With r²SCAN, we obtain for Ta_Hf-La_Hf in ZrHfO4 [Pc, monoclinic] (polar orthorhombic phase, Hf and Zr in alternate (001) planes, charge -2, atom: Zr with 8 O at 2.04 to 2.40 Å, 3.6 Å from the defect) (remark: the ground state's spin is unsure) a net Bader charge on Zr in the ground state of 2.66 e.
With HSE06, we obtain for Nb on Hf's site next to Si on Hf's site in monoclinic HfO2 [P21/c] (charge 0, spin 1/2, about C1 symmetry, nucleus: Nb with 7 O at 2.01 to 2.27 Å, part of the defect and with the most spin) (remark: transition-metal guests' couplings missed their lab check; much of the isotropic part may be the PAW potential's error; the PAW potential put a test molecule's isotropic part far off; the orbital term is left out, and may be large) an A_iso(⁹³Nb) of -257 MHz.
With optB88-vdW//rev-vdW-DF2, we obtain for the reaction SiH4* → SiH3* + H* on Si-terminated MnP-type RhSi(011) (axes b < a < c) precovered with 4.4 PF3 per nm² (periodic surface cell of 1.58 square nanometres) (remark: not checked against measurements; an adsorbed state may be short-lived; it may split as it lands) a reaction energy for separately adsorbed reactants and products of -0.29 eV.
With HSE06 on r²SCAN geometries, we obtain for a Ga atom (bonded to 4 O; 2.84 Å from the defect) at interstitial H (charge -1; as H on metal; nearest metals Ga at 1.6 Å, In at 2.6 Å, Ga at 2.7 Å, Zn at 2.7 Å and Ga at 2.8 Å) in amorphous oxide with a metal composition of In:Ga:Zn = 2:1:1 (remark: such values missed their lab check; a learned potential made the glass; usually not the lowest form at this charge) a gallium-71 quadrupolar coupling C_Q of -19.8 MHz.
Calculations on a single Ru adatom on Ag(111) under 1.5% of biaxial tension with r²SCAN+rVV10 yield a closest Ag separation at the energetically most favourable adsorption site of 2.68 Å, a height h at the preferred adsorption site, above the top atom of the clean surface of 1.98 Å, a Bader charge in the ground-state adsorption site of 0.16 e, a magnitude of the adatom's Hirshfeld magnetic moment (spin only) at the lowest-energy site of 2.89 μB and a hcp versus fcc hollow energy difference, hcp minus fcc of 0.016 eV.
Calculations on an ordered monolayer of the phosphonic acid C6H7O3P (R-PO(OH)2 → RPO3H* + ½ H2, R = phenyl) on (110) face of bare niobium (coverage 3.72 molecules nm⁻², 2 per surface cell) with optB88-vdW on rev-vdW-DF2 geometries (remark: not checked against measurements; a ring has leant over, and binds through its carbons; a proton has passed between the heads, so the equation gives their average form) yield a ΔE_rxn per molecule (vs uncoated surface + gas, negative if favourable) of -3.77 eV.
Calculations on monolayer CuInP2Se6 with a CuInP2S6-type structure (biaxial strain ε = -1%, optimized from a polar starting geometry, P↑) with HSE06 on r²SCAN+rVV10 geometries (remark: not checked against measurements) yield an absolute Γ-point VBM position (referenced to the vacuum above) of -5.956 eV and an E_CBM(Γ) − E_vac (top side) of -3.855 eV.
Calculations on S-site Al in free-standing 1T-HfS2 single layer with dielectric-dependent range-separated hybrid r²SCAN (remark: a shallow level, mostly set by the cell's size; depends on the cell's size; such values missed their lab check) yield a charge-state transition level (+/0) referenced to the VBM of 2.39 eV, a charge-state transition level (+/0) under the CBM of 0.67 eV and a CTL (+1/0) w.r.t. vacuum of -5.11 eV.
Calculations on the reaction SiH3Cl* → SiH2Cl* + H* on Si-terminated tetragonal MoSi2(112) precovered with 6.5 Br per nm² (1.24 nm² cell) with harmonic transition-state theory on RPBE//rev-vdW-DF2 (remark: the surface itself rearranges; the layer rearranges into a higher form than its reference, and a lower one may exist; the layer has a lower arrangement that the search missed; the barrier may be too high, as the path starts above the reactants' lowest state) yield a log10 of the site-normalized backward rate constant in s⁻¹ at unit coverages, 300 °C of 4.2.
Calculations on the reaction 1/2 F2(g) → F(surface) on silicon (100) surface, initially bare with p(2×2) buckled dimers, with 13.5 × 10¹⁴ F atoms/cm² adsorbed (in-plane supercell area: 1.18 nm2) with HSE06//r²SCAN+rVV10 (remark: r2SCAN+rVV10 missed its lab check on metals; a rebuilt layer, which a real surface needn't reach) yield a mean reaction energy between zero coverage and this coverage of -4.42 eV and a mean reaction energy between 10.2 nm⁻² and this coverage of -4.05 eV.
Calculations on an O atom (bonded to 1 C at 1.43 Å and 2 Si at 1.76 to 1.78 Å; 2.0 Å from the defect's centre; 0.7 Å into the amorphous SiO2 from the interface) at a Si dangling bond (backed by three C) with added H (charge +1; spin moment 1 μB; 0.5 Å into the amorphous SiO2 from the interface) in a stack of SiO2/4H-SiC(1-100) interface with HSE06 ΔSCF (remark: atoms' shifts narrowly missed their lab check; one small model of the interface; the mean of any spin-split line; the defect has rebonded away from its first site) yield an O 1s chemical shift from the average binding energy in the bulk-like region of the amorphous SiO2 in the absence of the defect of 2.86 eV.
With ωB97X-D3(BJ), we obtain for the gas-phase ligand exchange MoHCp(CO)3 + AlCl3 → MoHCl(CO)3 + AlCpCl2 a TS entropy at 298 K and 1 bar relative to separated reactants (singlet pathway, step 1 of 2) of -182.2 J/(mol K) and a ZPE correction to the TS enthalpy relative to the isolated reactants (singlet surface, step 1 of 2) of 0.4 kJ mol⁻¹.